amorphous Ga2O3, O atom (bonded to 3 Ga; 3.06 Å from the defect) at an O vacancy holding two H (charge 0; as two H on metals; the missing O was bonded to 4 Ga; nearest metals Ga at 1.8 Å, Ga at 2.1 Å, Ga at 2.2 Å, Ga at 2.3 Å and Ga at 3.2 Å) by HSE06 on r2SCAN geometries (remark: such values missed their lab check; a learned potential made the glass) -> ¹⁷O C_Q 5.37 MHz
amorphous InGaZnO4 (cooled at 270 K/ps), O atom (bonded to 4 Zn at 1.91 to 2.08 Å), defect-free, quenched sample 2 by DFT-r2SCAN (remark: such values missed their lab check; a learned potential made the glass) -> ¹⁷O C_Q 2.89 MHz, quadrupolar asymmetry 0.47
amorphous In-Ga-Zn oxide (In:Ga:Zn = 4:1:1), O atom (bonded to 4 In; 2.77 Å from the defect) at an O vacancy holding one H (charge +1; as H on metal; the missing O was bonded to 4 In; nearest metals In at 2.0 Å, In at 2.1 Å, In at 2.2 Å, In at 2.8 Å and In at 3.7 Å) by HSE06 on r2SCAN geometries (remark: such values missed their lab check; a learned potential made the glass; the sign means little, as η is near 1) -> ¹⁷O C_Q -3.08 MHz
a-InGaZnO (In:Ga:Zn = 3:1:1), O atom (bonded to 3 In; to 4 In without the defect; 2.57 Å from the defect) at an O vacancy holding two H (charge +2; as one H on metal and a hydroxyl; the missing O was bonded to 3 In; nearest metals In at 1.8 Å, In at 2.5 Å, In at 2.7 Å, Zn at 3.3 Å and In at 3.5 Å) by DFT-r2SCAN (remark: such values missed their lab check; a learned potential made the glass) -> ¹⁷O C_Q 3.10 MHz, quadrupolar asymmetry 0.77
a-InGaZnO (In:Ga:Zn = 2:2:1), O atom (bonded to 3 In; 3.10 Å from the defect) at interstitial H (charge +1; as a hydroxyl; nearest metals Ga at 2.3 Å, Ga at 2.4 Å, Ga at 2.6 Å, Zn at 2.7 Å and In at 2.7 Å) by LAK on r2SCAN geometries (remark: such values missed their lab check; a learned potential made the glass) -> ¹⁷O C_Q 4.57 MHz
amorphous gallium-zinc oxide (5:1 Ga:Zn), O atom (bonded to 2 Ga and 1 Zn; 3.64 Å from the defect) at an O vacancy (charge +2; the missing O was bonded to 3 Ga and 1 Zn; nearest metals Ga at 1.9 Å, Zn at 2.4 Å, Ga at 2.4 Å, Ga at 2.5 Å and Ga at 3.2 Å) by LAK on r2SCAN geometries (remark: such values missed their lab check; a learned potential made the glass) -> ¹⁷O C_Q 3.46 MHz
amorphous gallium-zinc oxide (1:1 Ga:Zn), O atom (bonded to 2 Ga and 1 Zn; 3.69 Å from the defect) at interstitial H (charge +1; as a hydroxyl; nearest metals Ga at 2.3 Å, Zn at 2.3 Å, Ga at 2.4 Å, Ga at 2.6 Å and Zn at 2.8 Å) by LAK on r2SCAN geometries (remark: such values missed their lab check; a learned potential made the glass) -> ¹⁷O C_Q 4.81 MHz
amorphous In-Zn oxide (In:Zn = 5:1), O atom (bonded to 4 In at 2.05 to 2.21 Å), defect-free, quenched sample 1 by DFT-r2SCAN (remark: such values missed their lab check; a learned potential made the glass) -> ¹⁷O C_Q -1.45 MHz, quadrupolar asymmetry 0.78
amorphous indium-gallium oxide (1:1 In:Ga), O atom (bonded to 2 In and 2 Ga at 1.89 to 2.51 Å), defect-free, quenched sample 2 by HSE06 on r2SCAN geometries (remark: such values missed their lab check; a learned potential made the glass) -> ¹⁷O C_Q -3.15 MHz
amorphous indium-gallium oxide (1:2 In:Ga), O atom (bonded to 3 Ga; 2.45 Å from the defect) at an O vacancy holding two H (charge 0; as two H on metals; the missing O was bonded to 4 Ga; nearest metals Ga at 1.6 Å, Ga at 2.1 Å, Ga at 2.3 Å, Ga at 2.3 Å and Ga at 3.2 Å) by DFT-r2SCAN (remark: such values missed their lab check; a learned potential made the glass) -> ¹⁷O C_Q 5.61 MHz, quadrupolar asymmetry 0.48
amorphous Ga-Zn oxide (Ga:Zn = 2:1), O atom (bonded to 1 Ga and 2 Zn at 1.80 to 1.93 Å) (the 2nd highest in coupling of 3 such), defect-free, quenched sample 2 by HSE06 on r2SCAN geometries (remark: such values missed their lab check; a learned potential made the glass) -> ¹⁷O C_Q 5.75 MHz
amorphous In-Ga-Zn oxide (In:Ga:Zn = 1:3:6), O atom (bonded to 2 In and 1 Zn; 3.18 Å from the defect) at an O vacancy holding two H (charge +2; as one H on metal and a hydroxyl; the missing O was bonded to 1 Ga and 3 Zn; nearest metals Ga at 1.8 Å, Zn at 2.1 Å, Zn at 2.3 Å, Zn at 2.8 Å and Zn at 3.3 Å) by HSE06 on r2SCAN geometries (remark: such values missed their lab check; a learned potential made the glass; the structure isn't a minimum in HSE06) -> ¹⁷O C_Q 6.28 MHz
amorphous In-Ga-Zn oxide (In:Ga:Zn = 4:2:3), O atom (bonded to 2 In and 1 Ga; 2.85 Å from the defect) at an O vacancy holding one H (charge +1; as H on metal; the missing O was bonded to 3 In and 1 Zn; nearest metals In at 2.1 Å, In at 2.3 Å, Zn at 2.4 Å, In at 2.7 Å and Zn at 3.1 Å) by LAK on r2SCAN geometries (remark: such values missed their lab check; a learned potential made the glass) -> ¹⁷O C_Q 3.80 MHz
amorphous In-Ga-Zn oxide (In:Ga:Zn = 2:3:1), O atom (bonded to 3 Ga at 1.80 to 1.90 Å), defect-free, quenched sample 1 by LAK on r2SCAN geometries (remark: such values missed their lab check; a learned potential made the glass) -> ¹⁷O C_Q 4.76 MHz
a-InGaZnO (In:Ga:Zn = 1:1:4), O atom (bonded to 1 Ga and 3 Zn; 3.83 Å from the defect) at interstitial H (charge +1; as a hydroxyl; nearest metals Ga at 2.5 Å, Zn at 2.5 Å, Zn at 2.5 Å, Zn at 2.6 Å and Zn at 2.9 Å) by LAK on r2SCAN geometries (remark: such values missed their lab check; a learned potential made the glass) -> ¹⁷O C_Q 2.28 MHz
amorphous In2O3, O atom (bonded to 4 In; 2.87 Å from the defect) at interstitial H (charge +1; as a hydroxyl; nearest metals In at 2.6 Å, In at 2.8 Å, In at 2.9 Å, In at 3.2 Å and In at 3.3 Å) by DFT-r2SCAN (remark: such values missed their lab check; a learned potential made the glass) -> ¹⁷O C_Q -2.17 MHz, quadrupolar asymmetry 0.50
amorphous gallium-zinc oxide (1:2 Ga:Zn), O atom (bonded to 1 Ga and 3 Zn at 1.87 to 2.09 Å), defect-free, quenched sample 2 by HSE06 on r2SCAN geometries (remark: such values missed their lab check; a learned potential made the glass) -> ¹⁷O C_Q -3.32 MHz
a-InGaZnO (In:Ga:Zn = 3:1:2), O atom (bonded to 2 In and 1 Ga; 3.39 Å from the defect) at an O vacancy (charge +2; the missing O was bonded to 1 In and 3 Zn; nearest metals Zn at 2.2 Å, In at 2.3 Å, Zn at 2.5 Å, Zn at 2.5 Å and Zn at 3.4 Å) by DFT-r2SCAN (remark: such values missed their lab check; a learned potential made the glass) -> ¹⁷O C_Q 5.10 MHz, quadrupolar asymmetry 0.17
amorphous In-Ga oxide (In:Ga = 2:1), O atom (bonded to 2 In and 2 Ga; 3.48 Å from the defect) at interstitial H (charge +1; as a hydroxyl; nearest metals Ga at 2.4 Å, In at 2.4 Å, Ga at 2.6 Å, Ga at 2.6 Å and In at 2.8 Å) by LAK on r2SCAN geometries (remark: such values missed their lab check; a learned potential made the glass; includes a lasting rearrangement of the glass) -> ¹⁷O C_Q 2.37 MHz
a-InGaZnO (In:Ga:Zn = 2:1:3), O atom (bonded to 3 In and 2 Zn; 3.70 Å from the defect) at interstitial H (charge -1; as a hydroxyl; nearest metals Zn at 2.5 Å, Zn at 2.6 Å, In at 2.7 Å, In at 2.9 Å and Zn at 2.9 Å) by DFT-r2SCAN (remark: such values missed their lab check; a learned potential made the glass; it may ionize in a larger cell; metals trap two of the electrons, and in HSE06 such forms are almost never as stable as charge +1) -> ¹⁷O C_Q 1.21 MHz, quadrupolar asymmetry 0.53
amorphous In-Ga oxide (In:Ga = 3:1), O atom (bonded to 2 In and 1 Ga; 3.08 Å from the defect) at an O vacancy holding one H (charge +1; as H on metal; the missing O was bonded to 4 In; nearest metals In at 2.0 Å, In at 2.4 Å, In at 2.5 Å, In at 2.6 Å and In at 3.2 Å) by LAK on r2SCAN geometries (remark: such values missed their lab check; a learned potential made the glass) -> ¹⁷O C_Q 3.84 MHz
amorphous indium-zinc oxide (2:1 In:Zn), O atom (bonded to 2 In and 2 Zn; 2.85 Å from the defect) at interstitial H (charge -1; as a hydroxyl; nearest metals Zn at 2.6 Å, In at 2.7 Å, In at 2.8 Å, Zn at 2.9 Å and In at 3.1 Å) by LAK on r2SCAN geometries (remark: such values missed their lab check; a learned potential made the glass; it may ionize in a larger cell; metals trap two of the electrons, and in HSE06 such forms are almost never as stable as charge +1) -> ¹⁷O C_Q 1.14 MHz
a-InGaZnO (In:Ga:Zn = 2:1:1), O atom (bonded to 1 Ga and 3 Zn; 3.92 Å from the defect) at interstitial H (charge +1; as a hydroxyl; nearest metals Zn at 2.3 Å, Zn at 2.3 Å, In at 2.6 Å, Ga at 2.8 Å and In at 3.0 Å) by HSE06 on r2SCAN geometries (remark: such values missed their lab check; a learned potential made the glass) -> ¹⁷O C_Q -2.80 MHz
amorphous In-Ga-Zn oxide (In:Ga:Zn = 1:4:1), O atom (bonded to 1 In and 2 Ga at 1.86 to 2.19 Å), defect-free, quenched sample 2 by LAK on r2SCAN geometries (remark: such values missed their lab check; a learned potential made the glass) -> ¹⁷O C_Q 6.14 MHz